GaN/AlGaN (56.25% Al) heterojunction, pseudomorphic on AlN(0001) by HSE06 + SOC → ΔE_c (Al₀.₅₆₂₅Ga₀.₄₃₇₅N relative to GaN) 0.689 eV, calculated bandgap of GaN 3.32 eV, calculated bandgap of Al₀.₅₆₂₅Ga₀.₄₃₇₅N 4.54 eV
GaAs0.25Sb0.75/In0.0625Al0.9375As on InP(001) by HSE06 + SOC → ΔE_c (In₀.₀₆₂₅Al₀.₉₃₇₅As relative to GaAs₀.₂₅Sb₀.₇₅) -0.00127 eV, ΔE_v (GaAs₀.₂₅Sb₀.₇₅ relative to In₀.₀₆₂₅Al₀.₉₃₇₅As) 1.03 eV, calculated bandgap of GaAs₀.₂₅Sb₀.₇₅ 0.634 eV, calculated bandgap of In₀.₀₆₂₅Al₀.₉₃₇₅As 1.66 eV
SiGe (75% Ge)/SiGe (21.875% Ge) heterojunction, pseudomorphic on Si₀.₈₇₅Ge₀.₁₂₅(001) by HSE06 + SOC → ΔE_c (Si₀.₇₈₁₂₅Ge₀.₂₁₈₇₅ relative to Si₀.₂₅Ge₀.₇₅) -0.207 eV, ΔE_v (Si₀.₂₅Ge₀.₇₅ relative to Si₀.₇₈₁₂₅Ge₀.₂₁₈₇₅) 0.555 eV, calculated bandgap of Si₀.₂₅Ge₀.₇₅ 0.668 eV, calculated bandgap of Si₀.₇₈₁₂₅Ge₀.₂₁₈₇₅ 1.02 eV
ZnCdSe (56.25% Zn)/CdMgS (18.75% Cd) heterojunction, pseudomorphic on Zn₀.₇₅Cd₀.₂₅Se(001) by HSE06 + SOC → ΔE_c (Cd₀.₁₈₇₅Mg₀.₈₁₂₅S relative to Zn₀.₅₆₂₅Cd₀.₄₃₇₅Se) 0.709 eV, ΔE_v (Zn₀.₅₆₂₅Cd₀.₄₃₇₅Se relative to Cd₀.₁₈₇₅Mg₀.₈₁₂₅S) 1.33 eV, calculated bandgap of Zn₀.₅₆₂₅Cd₀.₄₃₇₅Se 1.79 eV, calculated bandgap of Cd₀.₁₈₇₅Mg₀.₈₁₂₅S 3.82 eV
ZnCdTe (31.25% Zn)/MgTe heterojunction, pseudomorphic on Zn₀.₃₇₅Cd₀.₆₂₅Te(001) by HSE06 + SOC → ΔE_c (MgTe relative to Zn₀.₃₁₂₅Cd₀.₆₈₇₅Te) 0.877 eV, ΔE_v (Zn₀.₃₁₂₅Cd₀.₆₈₇₅Te relative to MgTe) 0.740 eV, calculated bandgap of Zn₀.₃₁₂₅Cd₀.₆₈₇₅Te 1.40 eV, calculated bandgap of MgTe 3.02 eV
ZnCdSe (50% Zn)/Cd₀.₁₂₅Mg₀.₈₇₅S₀.₃₁₂₅Se₀.₆₈₇₅ heterojunction, pseudomorphic on InP(001) by HSE06 + SOC → ΔE_c (Cd₀.₁₂₅Mg₀.₈₇₅S₀.₃₁₂₅Se₀.₆₈₇₅ relative to Zn₀.₅Cd₀.₅Se) 0.747 eV, ΔE_v (Zn₀.₅Cd₀.₅Se relative to Cd₀.₁₂₅Mg₀.₈₇₅S₀.₃₁₂₅Se₀.₆₈₇₅) 0.795 eV, calculated bandgap of Zn₀.₅Cd₀.₅Se 1.75 eV, calculated bandgap of Cd₀.₁₂₅Mg₀.₈₇₅S₀.₃₁₂₅Se₀.₆₈₇₅ 3.29 eV
InGaAs (93.75% In)/In₀.₈₁₂₅Al₀.₁₈₇₅As₀.₆₈₇₅Sb₀.₃₁₂₅ heterojunction, pseudomorphic on In₀.₇₅Al₀.₂₅As(001) by HSE06 + SOC → ΔE_c (In₀.₈₁₂₅Al₀.₁₈₇₅As₀.₆₈₇₅Sb₀.₃₁₂₅ relative to In₀.₉₃₇₅Ga₀.₀₆₂₅As) 0.374 eV, ΔE_v (In₀.₉₃₇₅Ga₀.₀₆₂₅As relative to In₀.₈₁₂₅Al₀.₁₈₇₅As₀.₆₈₇₅Sb₀.₃₁₂₅) -0.268 eV, calculated bandgap of In₀.₉₃₇₅Ga₀.₀₆₂₅As 0.333 eV, calculated bandgap of In₀.₈₁₂₅Al₀.₁₈₇₅As₀.₆₈₇₅Sb₀.₃₁₂₅ 0.439 eV
ZnTe/MgSe on GaSb(001) by HSE06 + SOC → ΔE_c (MgSe relative to ZnTe) -0.228 eV, ΔE_v (ZnTe relative to MgSe) 1.63 eV, calculated bandgap of ZnTe 1.96 eV, calculated bandgap of MgSe 3.36 eV